Computed values

Tl2AgTiF6 (Fm-3m)
functional: r²SCAN
remark: doubtful
near-Fermi-level density of states (DOS, window half-width ≈ 0.4 eV): 0.500 states/eV per atom

WReO6 (P4/mmm), Ta substituting for W, 1 in 4
functional: GGA-PBE
near-Fermi-level density of states (DOS, window half-width ≈ 0.4 eV): 0.148 states/eV per atom